Calculated properties

H3O⁺-promoted hydrolysis of the Si–O bond in the Hf silicate model cluster SiF3-OHf(OH)3 in water (3 further explicit waters, etchant at 1 mol/L, associative path) was studied in LC-ωPBE-D3(BJ)/SMD//B3LYP-D4 (remark: this method missed its lab check; the change with temperature is unreliable; the metal has fewer neighbors than in many solids, so may react far more easily than its film; the metal may hold too few waters; forms with a further bridge, which can be much lower, were left out), where its log10(k_Eyring/s⁻¹) per bond at 80 °C with 1 mol/L etchant equals 6.6 and its log10(k_Eyring/s⁻¹) per bond at 160 °C with 1 mol/L etchant equals 7.6.

Within ωB97M-V/C-PCM//B3LYP-D4, the Nb-N bond-breaking reaction in wet etching of an oxidized niobium nitride surface (modeled as the cluster NbO(OH)2-NHNbO(OH)2) by aqueous HCl (3 further explicit waters, etchant at 1 mol/L, its parts already together, a path on which the metal first binds the new group) (remark: this method missed its lab check; the change with temperature is unreliable; the metal has fewer neighbors than in many solids, so may react far more easily than its film; the metal may hold too few waters; ωB97M-V's barriers on metals are below measured ones; forms with a further bridge, which can be much lower, were left out) is found to have a lg(k/s⁻¹) per bond from Eyring theory at 80 °C and c(preassociated etchant) = 1 mol/L of 8.2.

the aqueous cleavage of the Si-O bond of Si(OSi(OH)3)F2-OSi(OH)3 (a cluster model of SiO2) by HF2⁻ (3 further explicit waters, etchant at 1 mol/L, associative path) was studied in LC-ωPBE-D3(BJ)/SMD//B3LYP-D4 (remark: this method missed its lab check; the change with temperature is unreliable), where its log10(k_Eyring/s⁻¹) per bond at 80 °C with 1 mol/L etchant equals 7.6.

Zr–O bond cleavage by F⁻ in the zirconium silicate cluster model Zr(OSiH3)2(OH)-OSiH3 in aqueous solution (3 further explicit waters, etchant at 1 mol/L, a path on which the metal first binds the new group) was studied in ωB97M-V/C-PCM//B3LYP-D4 (remark: this method missed its lab check; the change with temperature is unreliable; the metal has fewer neighbors than in many solids, so may react far more easily than its film; the metal may hold too few waters; ωB97M-V's barriers on metals are below measured ones; forms with a further bridge, which can be much lower, were left out), where its log10(k_Eyring/s⁻¹) per bond at 80 °C with 1 mol/L etchant equals 3.0.

Within LC-ωPBE-D3(BJ)/SMD//B3LYP-D4, bond-breaking attack by aqueous HF, with H3O⁺ present, on the Hf–O bond of the Hf-silicate model cluster HfF3–OSi(OH)3 (3 further explicit waters, etchant at 1 mol/L, its parts already together, a path on which the metal first binds the new group) (remark: this method missed its lab check; the change with temperature is unreliable; B3LYP-D4 and ωB97M-V disagree, so the saddle may be misplaced; the metal has fewer neighbors than in many solids, so may react far more easily than its film; the metal may hold too few waters; ωB97M-V's barriers on metals are below measured ones; forms with a further bridge, which can be much lower, were left out) is found to have a lg(k/s⁻¹) per bond from Eyring theory at 80 °C and c(preassociated etchant) = 1 mol/L of 7.5.

Zr–O bond cleavage in Zr(OH)3-OZr(OH)3 (a cluster model of ZrO2) by F⁻ in aqueous solution (no further explicit waters, etchant at 1 mol/L, a path on which the metal first binds the new group) was studied in ωB97M-V/C-PCM//B3LYP-D4 (remark: this method missed its lab check; the change with temperature is unreliable; the metal has fewer neighbors than in many solids, so may react far more easily than its film; the metal may hold too few waters; with so few waters the barrier may be far off; ωB97M-V's barriers on metals are below measured ones; forms with a further bridge, which can be much lower, were left out), where its log10(k_Eyring/s⁻¹) per bond at 80 °C with 1 mol/L etchant equals -5.5.

the breaking of the Si-O bond in a cluster model of SiO2, SiF3-OSiH3, on reaction with HF2⁻ in the aqueous phase (no further explicit waters, etchant at 1 mol/L, associative path) was studied in LC-ωPBE-D3(BJ)/SMD//B3LYP-D4 (remark: this method missed its lab check; the change with temperature is unreliable; with so few waters the barrier may be far off), where its log10(k_Eyring/s⁻¹) per bond at 80 °C with 1 mol/L etchant equals 3.9.

the aqueous cleavage of the Si-H bond of Si-H at a corner of a ten-atom cage cut from silicon and capped with H, as on a (111) face (a cluster model of silicon) by F⁻ with NH4⁺ (3 further explicit waters, etchant at 1 mol/L, its parts already together, associative path) was studied in ωB97M-V/C-PCM//B3LYP-D4 (remark: this method missed its lab check; the change with temperature is unreliable), where its lg(k/s⁻¹) per bond from Eyring theory at 80 °C and c(preassociated etchant) = 1 mol/L equals -8.9.

the aqueous cleavage of the Si-O bond of Si(OH)2-O in the ring Si(OH)2O(SiH2O)2 (a cluster model of strained SiO2) by F⁻ with NH4⁺ (3 further explicit waters, etchant at 1 mol/L, its parts already together, associative path) was studied in r²SCAN-D4/SMD//B3LYP-D4 (remark: this method missed its lab check; the change with temperature is unreliable), where its lg(k/s⁻¹) per bond from Eyring theory at 80 °C and c(preassociated etchant) = 1 mol/L equals 5.1.

Within r²SCAN-D4/SMD//B3LYP-D4, the aqueous oxidation of the Si-Ge bond of Si(GeH3)3-GeH3 (a cluster model of SiGe) by H2O2 with HCl (3 further explicit waters, etchant at 1 mol/L, its parts already together, one-step oxidation) (remark: this method missed its lab check; the change with temperature is unreliable; ωB97M-V's barriers for Ge and SiGe are far above those from measured etch rates) is found to have a lg(k/s⁻¹) per bond from Eyring theory at 80 °C and c(preassociated etchant) = 1 mol/L of -3.2.

the aqueous cleavage of the Si-C bond of SiF3-C2H5 (a cluster model of a low-k film, as made or after a plasma) by HF (3 further explicit waters, etchant at 1 mol/L, associative path) was studied in DLPNO-CCSD(T)/CBS//B3LYP-D4 plus ωB97M-V/SMD solvation (remark: this method missed its lab check; the change with temperature is unreliable), where its log10(k_Eyring/s⁻¹) per bond at 80 °C with 1 mol/L etchant equals -10.1.

Si-O hydrolysis in Si(NH2)3-OSiH3 (SiON cluster model, aqueous, NH3-assisted) (3 further explicit waters, etchant at 1 mol/L, associative path) was studied in ωB97M-V/C-PCM//B3LYP-D4 (remark: this method missed its lab check; the change with temperature is unreliable; probably overstates the barrier, as another protonated group would leave first), where its log10(k_Eyring/s⁻¹) per bond at 80 °C with 1 mol/L etchant equals -0.1.

Within PBE0-D3(BJ)/SMD//B3LYP-D4, the aqueous etch step in which HF2⁻ breaks the Si-O bond of the Hf-silicate cluster Si(OH)3-OHf(OH)3 (3 further explicit waters, etchant at 1 mol/L, associative path) (remark: this method missed its lab check; the metal has fewer neighbors than in many solids, so may react far more easily than its film; the metal may hold too few waters; forms with a further bridge, which can be much lower, were left out) is found to have a log10(k_Eyring/s⁻¹) per bond at 25 °C with 1 mol/L etchant of 1.1.

Within PBE0-D3(BJ)/SMD//B3LYP-D4, the rupture of the Si–N bond of Si(NHSiH3)2(NH2)-NHSiH3 (a molecular model of silicon nitride) by the OH⁻ anion together with the N(CH3)4⁺ cation in water (3 further explicit waters, etchant at 1 mol/L, its parts already together, associative path) (remark: this method missed its lab check; the change with temperature is unreliable; ωB97M-V's Si-N barriers are far below those from measured etch rates) is found to have a lg(k/s⁻¹) per bond from Eyring theory at 80 °C and c(preassociated etchant) = 1 mol/L of 4.1.

Within LC-ωPBE-D3(BJ)/SMD//B3LYP-D4, the Nb-N bond-breaking reaction in wet etching of an oxidized niobium nitride surface (modeled as the cluster NbO(OH)2-NHNbO(OH)2) by aqueous HF (3 further explicit waters, etchant at 1 mol/L, a path on which the metal first binds the new group) (remark: this method missed its lab check; the change with temperature is unreliable; the metal has fewer neighbors than in many solids, so may react far more easily than its film; the metal may hold too few waters; ωB97M-V's barriers on metals are below measured ones; forms with a further bridge, which can be much lower, were left out) is found to have a log10(k_Eyring/s⁻¹) per bond at 80 °C with 1 mol/L etchant of 8.3.

Within r²SCAN-D4/SMD//B3LYP-D4, the aqueous cleavage of the Ti-N bond of Ti(NH2)3-NHTi(NH2)3 (a cluster model of a nitrogen-rich nitride of Ti) by HF2⁻ (3 further explicit waters, etchant at 1 mol/L, a path on which the metal first binds the new group) (remark: this method missed its lab check; the change with temperature is unreliable; rough, as its top isn't a saddle; the metal has fewer neighbors than in many solids, so may react far more easily than its film; the metal may hold too few waters; ωB97M-V's barriers on metals are below measured ones; forms with a further bridge, which can be much lower, were left out) is found to have a log10(k_Eyring/s⁻¹) per bond at 80 °C with 1 mol/L etchant of 7.3.